Simulation summary

Crystal; Symmetry; Method; Remark; Result
Ni2HfTiO6; R3, no. 146; CHGNet 0.3.0 (machine-learned potential); -; "VRH shear modulus G 53.33 GPa; Young's modulus (Voigt–Reuss–Hill average) 141.8 GPa; energy of mixing ΔE_mix (reference states: NiTiO3 and NiHfO3, both in space group R-3) 1.255 meV atom⁻¹; Hill-averaged Poisson ratio 0.329; longitudinal sound velocity v_l (polycrystalline) 5.602 km/s; S-wave velocity of the polycrystalline material 2.827 km/s"
Cs2HF; R-3m, no. 166; SevenNet-0+D3(BJ) (machine-learned potential); -; "VRH shear modulus G 8.99 GPa; Young's modulus (Voigt–Reuss–Hill average) 21.66 GPa; c11 26.02 GPa; c12 7.86 GPa; c13 5.89 GPa; c33 20.04 GPa"
Nb3As3IBr2; Cm, no. 8; MACE-MPA-0 (machine-learned potential); -; "VRH shear modulus G 10.61 GPa; Young's modulus (Voigt–Reuss–Hill average) 25.48 GPa; maximum zone-centre phonon frequency ω_max of the modelled cell 215.0 cm^-1"
Hg4ZnSeTe4; R3m, no. 160; PET-OMat-S (machine-learned potential); -; "VRH shear modulus G 15.33 GPa; Young's modulus (Voigt–Reuss–Hill average) 40.28 GPa; c11 60.05 GPa; c12 25.39 GPa; c13 21.77 GPa; c33 66.08 GPa"
Mg4Sn3SiN8; P3m1, no. 156; PBEsol; doubtful; "VRH shear modulus G 61.21 GPa; Young's modulus (Voigt–Reuss–Hill average) 158.7 GPa; c11 228.6 GPa; c12 102.9 GPa; c13 74.09 GPa; c33 212.0 GPa"
NiCuAl3; P-3m1; SevenNet-l3i5 (machine-learned potential); -; "VRH shear modulus G 45.75 GPa; Young's modulus (Voigt–Reuss–Hill average) 122.9 GPa; c11 188.9 GPa; c12 108.2 GPa; c13 85.17 GPa; c33 243.1 GPa"
SbVTe4; Pmn21; PET-OMAD-S (machine-learned potential); -; "VRH shear modulus G 9.65 GPa; Young's modulus (Voigt–Reuss–Hill average) 25.73 GPa"
Cd2AlCr3S8; R-3m; PET-OMat-S (machine-learned potential); -; "VRH shear modulus G 26.95 GPa; Young's modulus (Voigt–Reuss–Hill average) 72.69 GPa; maximum zone-centre phonon frequency ω_max of the modelled cell 385.1 cm^-1; energy of mixing ΔE_mix (reference states: CdCr2S4 and CdAl2S4, both in space group Fd-3m) -0.501 meV atom⁻¹; Hill-averaged Poisson ratio 0.349; longitudinal sound velocity v_l (polycrystalline) 5.381 km/s"